alpha-RuP₄, temperature: 600, bands: hse06, carriers: holes, doping: 19; phonons at Γ and the response to a field (r²SCAN); static dielectric constant used in AMSET 19.7; effective POP energy 36 meV
MgAs₂Te₂Se₂ (R3̄m); phonons at Γ and the response to a field (r²SCAN+rVV10); static dielectric constant used in AMSET 117.7; effective POP energy 24 meV